Simulation summary

| Formula | Space group | Case | Method | Result |
|---|---|---|---|---|
| In5GaN4Sb2 | Cm | - | optB88-vdW | mean density of states in a window of roughly ±0.4 eV centred on E_F 0.157 states/eV per atom |
| RhSrGe2Si | #107 | neutral Ge monovacancy (VGe), 25-atom supercell | r2SCAN+D3(BJ) | mean density of states in a window of roughly ±0.4 eV centred on E_F 0.405 states/eV per atom |
| Ba2AuCuAs2 | P-6m2 | Ni substituting for Cu, 1 in 4 | rev-vdW-DF2 | mean density of states in a window of roughly ±0.4 eV centred on E_F 0.261 states/eV per atom |
| AgLaCaSi3 | #69 | - | HISS | mean density of states in a window of roughly ±0.4 eV centred on E_F 0.303 states/eV per atom |
| Ru2BaAsP | #107 | - | HSE12s | mean density of states in a window of roughly ±0.4 eV centred on E_F 0.253 states/eV per atom |
| Ni4PdAl3 | P4/mmm | - | HSE06 hybrid DFT | mean density of states in a window of roughly ±0.4 eV centred on E_F 0.276 states/eV per atom |
| HfTi2Ge2 | P4/mbm | neutral C interstitial, 30-atom cell | DFT (PBEsol) | mean density of states in a window of roughly ±0.4 eV centred on E_F 0.631 states/eV per atom |
| Mo2W3Nb3 | #166 | - | DFT (PBEsol) | mean density of states in a window of roughly ±0.4 eV centred on E_F 0.535 states/eV per atom |
| AlAuNiHf | #164 | Zr at the Hf position (ZrHf), 1 of 8 replaced | r2SCAN+SOC | mean density of states in a window of roughly ±0.4 eV centred on E_F 0.415 states/eV per atom |
| WCrCN | #156 | - | DFT (PBEsol) | mean density of states in a window of roughly ±0.4 eV centred on E_F 0.505 states/eV per atom |
| GaInAs2 | #38 | - | HSE06 hybrid DFT | mean density of states in a window of roughly ±0.4 eV centred on E_F 0.272 states/eV per atom |
| ZrTiN2 | I41/amd | neutral Zr-on-Ti antisite, 32-atom cell | MS-B86bl | mean density of states in a window of roughly ±0.4 eV centred on E_F 0.398 states/eV per atom |
| Zn2NiY3 | #10 | - | r2SCAN meta-GGA | mean density of states in a window of roughly ±0.4 eV centred on E_F 0.629 states/eV per atom; Hill-averaged shear modulus G_H 36.46 GPa; E_VRH 93.58 GPa; Poisson's ratio ν_H in the Hill approximation 0.283; polycrystalline longitudinal sound velocity 4.512 km/s; shear sound speed (polycrystalline) 2.481 km/s |
| Hf2TiNbSi8 | Pm | Ta substituting for Hf (site 1 of 2), 1 in 4 | v2-sregTM | mean density of states in a window of roughly ±0.4 eV centred on E_F 0.384 states/eV per atom |
| filled skutterudite Pt4BaGe12 | - | Ag at the Pt position (AgPt), 1 of 8 replaced | r2SCAN+D3(BJ)+SOC | mean density of states in a window of roughly ±0.4 eV centred on E_F 0.443 states/eV per atom |
| Os4YLa | #216 | - | DFT (PBEsol) | mean density of states in a window of roughly ±0.4 eV centred on E_F 1.105 states/eV per atom |
| Sr2CaCu2 | P4/mbm | neutral Ca vacancy, 30-atom cell | r2SCAN+SOC | mean density of states in a window of roughly ±0.4 eV centred on E_F 0.628 states/eV per atom |
| Fe3Tl2S4 | #72 | - | HSE06 hybrid DFT | mean density of states in a window of roughly ±0.4 eV centred on E_F 0.346 states/eV per atom |
| CrZr2HfN4 | #119 | neutral Hf monovacancy (VHf), 32-atom supercell | v2-sregTM | mean density of states in a window of roughly ±0.4 eV centred on E_F 0.339 states/eV per atom; spin polarization near the Fermi level 22.22 %; largest local spin magnetic moment μ_spin 2.850 Bohr magnetons |
| β-MoB2 | #166 | Ag at the Mo position (AgMo), 1 of 8 replaced | TM | mean density of states in a window of roughly ±0.4 eV centred on E_F 0.319 states/eV per atom |
| AuNiSb | F-43m | Hg substituting for Au, 1 in 8 | DFT (PBEsol) | mean density of states in a window of roughly ±0.4 eV centred on E_F 0.540 states/eV per atom |
| Cu3Ag4 | #107 | neutral Ag monovacancy (VAg) (next to 8 Ag and 5 Cu), 35-atom supercell | DFT (PBEsol) | mean density of states in a window of roughly ±0.4 eV centred on E_F 0.286 states/eV per atom |
| AlFe4Si3 | #123 | Sn at the Al position (SnAl), 1 of 4 replaced | DFT-LDA | mean density of states in a window of roughly ±0.4 eV centred on E_F 0.418 states/eV per atom |
| LaY2Ga6 | P-31m | Al substituting for Ga, 1 in 18 | r2SCAN meta-GGA | mean density of states in a window of roughly ±0.4 eV centred on E_F 0.404 states/eV per atom |